Simulation summary

Formula; Space group; Case; Functional; Remark; Result
cubic BAs; F-43m; C on As's site next to interstitial H; HSE06 hybrid DFT; shallow levels aren't counted; "most positive stable charge state 0 e; lowest stable net charge -1 e"
SrY2O4; Fd-3m; F on O's site, in the growth that favours it most; r²SCAN with HSE06 band edges; further charges may be stable; E_form (EF at midgap) -0.97 eV
La3CuGeSe7; P63, No. 173; selenium-site vacancy, multiplicity 6, Wyckoff letter c, fractional position 0.1, 0.58, 0.26; HSE06 hybrid DFT; further charges may be stable; "(2+/0) level relative to the valence band maximum 0.61 eV; (2+/0) level's depth below the conduction band minimum 1.54 eV"
Sc2O2S; P63/mmc, No. 194; sulfur-on-oxygen antisite; r²SCAN with HSE06 band edges; -; "(+/0) level relative to the valence band maximum 0.12 eV; (+/0) level's depth below the conduction band minimum 3.07 eV"